Computed values

Crystal & Space group & Case & Method & Remark & Result & lab value \\
\hline
Ba2LaRuO6 & R-3 & - & mTASK & - & computed largest gap near E$_F$ 1.575 eV; computed energy separation between the highest filled and lowest empty states 1.575 eV & - \\
stannite Cu$_2$ZnSiSe$_4$ & - & neutral antisite zinc on the silicon sublattice (Zn$_\text{Si}$), simulation box of 32 atoms & DFT-HSE06 & - & computed largest gap near E$_F$ 1.165 eV; computed energy separation between the highest filled and lowest empty states 0.000 eV; net magnetic moment of the simulation cell (spin only) 2 Bohr magnetons; maximum atom-resolved spin moment 0.121 Bohr magnetons & undoped Cu2ZnSiSe4 (wurtz-stannite, Pmn21): band gap 2.2 eV (300 K, indirect) \\
monoclinic Mg$_3$GeSi$_4$N$_8$ & C2 & - & r2SCANh & - & computed largest gap near E$_F$ 1.333 eV; computed energy separation between the highest filled and lowest empty states 0.810 eV & - \\
monoclinic Ca$_2$TeO$_5$ & C2/c & neutral tellurium monovacancy (V$_\text{Te}$), simulation box of 32 atoms & BEEF-vdW & doubtful & computed largest gap near E$_F$ 1.190 eV & - \\